First-principles data

Formula	Symmetry	Case	Functional	Remark	Specific surface energy [J m⁻²]
In2HfO5(001) surface	Cmcm	film thickness 10.7 Å	r2SCAN+D3(BJ)	-	1.35
Fe2CoPt2Ni(110) surface	P4mm	film thickness 7.5 Å	PBEsol	-	2.48
ordered BeHg0.5Zn1.5S3(100) surface	C2	film thickness 5.6 Å	PET-MAD-S 1.6+D3(BJ) (machine-learned potential)	-	0.75
ordered In0.2Ga0.2Al0.6Sb(010) surface	Cm	film thickness 6.6 Å	PBEsol	-	0.60
BeZnGe2As4	I-4	(100) surface, 11.0 Å film	HSE06	-	1.01
Sn3BiTe4(10-10) surface	R-3m	film thickness 5.3 Å	PET-OMAD-S (machine-learned potential)	-	0.28
HgZn2S2Se(11-20) surface	P3m1	film thickness 4.0 Å	LDA	doubtful: it includes the strain energy of another functional's geometry	0.45
TaCo4Al5(101) surface	P4/mmm	film thickness 11.1 Å	MACE-MPA-0 (machine-learned potential)	-	2.59
HfW2TiO8	Immm	(001) surface, 10.3 Å film	BEEF-vdW	doubtful: it includes the strain energy of another functional's geometry	1.09
CaIrGaAl(11-20) surface	R3m	film thickness 8.5 Å	r2SCAN+SOC	doubtful: it includes the strain energy of another functional's geometry	1.35
TaNi(001) surface	P4/nmm	film thickness 17.3 Å	EAM (force field)	-	2.96
ordered Hf0.5Zr0.5NbN2(11-20) surface	P3m1	film thickness 7.6 Å	r2SCAN+D3(BJ)-ATM	-	2.81
Ca3W2N6(101) surface	I4/mmm	film thickness 11.4 Å	PBEsol	-	1.09
Mg2PdSn2(001) surface	I41/amd	film thickness 4.9 Å	PBEsol	-	0.82
Ru3CuAl2(10-10) surface	P-3m1	film thickness 3.6 Å	rev-vdW-DF2	doubtful: it includes the strain energy of another functional's geometry	2.52
CaRh2Si2(100) surface	I4/mmm	film thickness 8.1 Å	PBEsol	-	1.85